Computed values

With RPBE, we obtain for the (0001) face of Pd2 Rh3 (R-3m, no. 166) a specific surface energy of 1.0 J/m2.
Calculations on Mg2 Pd5 Pt4 (P-1, no. 2) with r2SCAN yield a density of 13.52 g/cm^3, an energy relative to competing phases of 33 meV atom⁻¹, an E_coh per atom of 4.63 eV/atom and an electronic DOS g(E_F) of 0.98 per eV per atom.
Calculations on Sc on Hf's site in Hf7TiO16 (P-1) with r²SCAN, against HSE06's band edges yield a donor transition level below the conduction band minimum of 3.69 eV, a depth of the defect's deepest level from the nearer band edge of 0.88 eV and an acceptor transition level relative to the valence band maximum of 0.88 eV.
Calculations on Bi2 Pb5 Se8 (P-3m1, no. 164) with r²SCAN+rVV10 yield a cell volume per atom of 29 Å3/atom.
With r²SCAN+rVV10, we obtain for Ca2 Ge1 La1 N1 (P4/mmm, no. 123) a density of 4.44 g/cm^3, an energy relative to competing phases of -26 meV atom⁻¹, an E_coh per atom of 4.61 eV/atom and an electronic DOS g(E_F) of 0.02 per eV per atom.
With r²SCAN+rVV10, we obtain for K2 Pt2 Sn1 (C2/c, no. 15) a formation energy from the elements of -0.4 eV/atom.
Calculations on SrMg4Ag2 (P42/mnm) with r²SCAN+rVV10 yield a formation energy from the elements of -0.2 eV/atom.
With HSE06, we obtain for lanthanum copper oxyselenide (P4/nmm, no. 129) a calculated bandgap of 2.7 eV. When LaCuOSe (P4/nmm) is measured, the band gap is 2.82 eV (tetragonal, direct).
Calculations on Hg1 S3 Zn2 (Cc, no. 9) with a search for surface states (r²SCAN+rVV10) (remark: may differ on a face or cut of like energy) yield a calculated extent of unoccupied surface states into the band gap of 0.00 eV, a calculated intrusion of filled surface bands into the bulk gap of 0.04 eV and a calculated energy range of the band gap covered by surface states of 0.04 eV.
With r²SCAN+U, we obtain for B2 Fe1 In1 O6 (R-3, no. 148) a minimum swap energy ΔE_swap over pairs of unlike atoms of 0.36 eV.
With r²SCAN+rVV10, we obtain for Ag1 In1 Te4 Zn2 (Pm, no. 6) a calculated bandgap of 0.4 eV.
With HSE06+D3, we obtain for a neutral Se vacancy in Bi4GeSe7 (P-3m1) (Se-rich) a formation enthalpy of 1.9 eV.